Simulation summary

Q: What does ωB97X-D3(BJ) give for gaseous (SiF3)2O⁺ (doublet, cation of: hexafluorodisiloxane)?
A: The zero point energy (ZPE) is 0.641 eV.